Computed values

| Formula | Symmetry | Case | Functional | Remark | Result |
|---|---|---|---|---|---|
| otherwise H-terminated Si(001)-2×1 | - | band of the C-C stretch of CH bonded to C and Si (one mode per cell) at the reacting site after the step C2H2(g) → C2H2* (at the two atoms of one dimer (bare Si and bare Si)), 2.4 nm² supercell | r2SCAN+rVV10 | the product may have lower forms | harmonic frequency 1482 1/cm; harmonic frequency of the deuterated isotopologue (D replacing H) 1452 1/cm |
| α-quartz SiO2 | P3221 | S on O's site next to interstitial O, charge 0, C1 symmetry, local vibrational mode: the only one, mainly a stretch of Si-O, in a phonon gap | PBEsol at r2SCAN's lattice | its lab check passed, but had no case like this | harmonic vibrational frequency 926 1/cm |